At the r²SCAN+rVV10 level, YbBr3 in C2/m shows a volume per atom of 33 Å3/atom.
At the r²SCAN level, AlPd4Ca2Ge3 in P-4m2 shows an E_f of -0.7 eV/atom.